{"compound": "Sb diffusion along the Rh(111)/Ti-terminated TiN(111) coincidence interface", "system": "matched at 16:13 surface cells, rotated by 13.9°, TiN strained by -0.4% and -0.4%", "method": "DFT (r2SCAN)", "remark": "this method missed its lab check; an idealized interface", "activation energy for migration of the Sb–vacancy pair on Rh sites along [1̄01] [eV]": 1.91, "activation energy for migration of the Sb–vacancy pair on Rh sites along [12̄1] [eV]": 1.91}